HgCd3S4 in Amm2, #38, +1.5% biaxial strain in the (010) plane by Stillinger-Weber (force field) -> strain energy per atom 5.310 meV per atom, average in-plane stress (σ_xx + σ_yy)/2 (tensile > 0) 2.002 GPa
BiIn2Au8 in P-1, #2, +0.8% biaxial strain in the (100) plane by MACE-MPA-0 (machine-learned potential) (remark: doubtful) -> strain energy per atom 0.316 meV per atom, average in-plane stress (σ_xx + σ_yy)/2 (tensile > 0) 0.301 GPa
Ni2YbAs2 in I4/mmm, #139, +1% biaxial strain in the (100) plane by r²SCAN -> strain energy per atom 2.100 meV per atom, average in-plane stress (σ_xx + σ_yy)/2 (tensile > 0) 2.069 GPa
Fe5Co2Ni in R3m, +1.2% biaxial strain in the (0001) plane by PET-OMat-S (machine-learned potential) -> strain energy per atom 3.780 meV per atom, average in-plane stress (σ_xx + σ_yy)/2 (tensile > 0) 4.353 GPa
36H-silicon carbide, -2.25% biaxial strain in the (0001) plane, other dimensions held by GGA-PBEsol -> strain energy per atom 20.95 meV per atom, average in-plane stress (σ_xx + σ_yy)/2 (tensile > 0) -15.14 GPa
Ge2N2O in Cmc21, #36, +1.5% uniaxial strain along [100], other dimensions held by GGA-PBEsol -> strain energy per atom 1.288 meV per atom, longitudinal stress in uniaxial tension (+) or compression (−) 2.430 GPa
CdCN2 in R-3m, -2.4% biaxial strain in the (0001) plane, other dimensions held by vdW-DF-cx -> strain energy per atom 8.960 meV per atom, average in-plane stress (σ_xx + σ_yy)/2 (tensile > 0) -4.767 GPa
sphalerite-type cadmium telluride, +4.5% shear strain between [001] and [110] by MACE-MPA-0+D3(BJ) (machine-learned potential) -> strain energy per atom 3.838 meV per atom, τ 0.780 GPa